{"formula": "Ar segregant at the Σ3 (112)[1-10] STGB in bcc Mo", "case": "Mo substitutional site, 1.4 Å off the boundary plane, 1 solute/0.73 nm²", "xc": "r2SCAN meta-GGA", "remark": "this method missed its lab check", "solute binding energy relative to a substitutional site in bulk Mo, negative if bound [eV]": -0.75}